* baddeleyite-type HfO2, Na on the Hf site, total spin moment of 1 μB in the -2 charge state and 0 μB in the -3 charge state: HISS (remark: one charge is never the lowest (negative U)) ΔQ (-2/-3) 3.54 amu^½ Å, maximum ionic displacement between the -2 and -3 charge states 0.25 Å
* 4H-SiC, defect pair of the Si vacancy and O on the C site, hk configuration, C(h) and Si(k) sites, total magnetic moment 1 μ_B for q = -1 and 0 μ_B for q = -2: HISS ΔQ (-1/-2) 0.80 amu^½ Å, maximum ionic displacement between the -1 and -2 charge states 0.08 Å
* α-quartz SiO2 in P3221, interstitial Fe, net spin 3 μB at charge -1 and 2 μB at charge -2, in a metastable form at charge -2: r²SCAN ΔQ (-1/-2) 11.99 amu^½ Å, maximum ionic displacement between the -1 and -2 charge states 0.80 Å
* an O vacancy near the interface of Hf0.5Zr0.5O2/SiO2 on Si(001), 1.8 Å into the amorphous Hf0.5Zr0.5O2 from interface 3, the second interface of SiO2 with Hf0.5Zr0.5O2, at a site bonded to 1 Hf + 1 Si: HSE (remark: one site in one model; one charge is only metastable; not converged with the cell's size; a lower structure may be missing; this method missed its lab check; includes rebonding) ΔQ (+2/0) 18.1 amu^½ Å
* Si, Sc at an interstitial site, total spin moment of 0 μB in the +3 charge state and 1 μB in the +2 charge state: HISS ΔQ (+3/+2) 0.74 amu^½ Å, maximum ionic displacement between the +3 and +2 charge states 0.05 Å
* monoclinic InGaZnO4 in P2/m, defect pair of the O vacancy and Ga on the Zn site, ordered-cation model, O site with local environment In×3, Zn×1, mean 2.12 Å, N↑ − N↓ equivalent to 0 μB at q = +3 and 1 μB at q = +2: r²SCAN (remark: one charge is never the lowest (negative U); the pair isn't bound at some charges) ΔQ (+3/+2) 3.42 amu^½ Å, maximum ionic displacement between the +3 and +2 charge states 0.17 Å
* interstitial H near the interface of amorphous SiO2 on amorphous InGaZnO4, 1.0 Å into the amorphous InGaZnO4 from interface 1, bonded to 1 O at charge +1, bonded to 2 Ga at charge -1: HSE (remark: one site in one model; one charge is only metastable; this method missed its lab check; includes rebonding) ΔQ (+1/-1) 20.0 amu^½ Å
* β-Si3N4, Ag at an interstitial site, total spin moment of 0 μB in the -1 charge state and 1 μB in the -2 charge state: r²SCAN (remark: one charge is never the lowest (negative U)) ΔQ (-1/-2) 4.89 amu^½ Å, maximum ionic displacement between the -1 and -2 charge states 0.61 Å